DFT results

According to PET-OMat-S (machine-learned potential), Pt₂Ti₂GeSi [R3m] has a min. optical phonon freq. at Γ (imag. as negative) of 81.30 1/cm.
According to DFT (r2SCAN), Bi₄Sn₂CdMg [I4̄] has a min. optical phonon freq. at Γ (imag. as negative) of 21.95 1/cm.